DFT results

PBEsol gives a perfect crystal of fcc Cu (pulled normal to (320) at 0 K with the lateral lattice held and no shear, in its smallest cell, which allows no slip, tension positive) a tensile stress at 18% strain of 20.6 GPa, a tensile stress at 21% strain of 21.7 GPa, a tensile stress at 24% strain of 22.3 GPa, a tensile stress at 27% strain of 22.7 GPa, a tensile stress at 30% strain of 22.9 GPa and a tensile stress at 33% strain of 23.1 GPa.